Calculated properties

HfO2: monoclinic HfO2 with 3 C and 1 Ti added, and 1 Hf and 1 O removed, in charge state +2, structure 4b6c3e; r²SCAN; energy relative to the starting structure: -2.69 eV
Si: the Si(001) surface with 4 Ge added, structure 98ad65; r²SCAN; energy relative to the starting structure: -2.66 eV